DFT results

crystal; space group; system; functional; calculated bandgap energy [eV]
Cr4Mo3; C2/m; +1.5% biaxial strain in the (001) plane; GGA-PBEsol; 0.00